DFT results

Formula, Symmetry, Case, Method, Maximum long-time d-shell magnetic moment in the paramagnetic phase [Bohr magnetons], Largest instantaneous d-electron local moment [Bohr magnetons]
Ni₂Mn, C2/m, "under uniaxial strain of +2.25% in the [010] direction, other dimensions fixed", PBEsol+DMFT, 3.367, 3.567